DFT results

Within r2SCAN+rVV10 on rescaled rev-vdW-DF2 geometries, subsurface interstitial B under the Ni/Si-terminated NiSi(010) surface (axes b < a < c, 1.7 B atoms/nm², most stable site up to 2.15 Å deep) (remark: the same calculation in rev-vdW-DF2 missed its lab check on pure metals; a host atom moved far off its site; metastable, as a structure with a displaced host atom lies over 1 eV lower) is found to have a boron absorption energy (gas reference: BH₃ minus 3/2 H₂, negative for exothermic uptake) of 0.42 eV and an energy relative to the B adatom of 0.89 eV.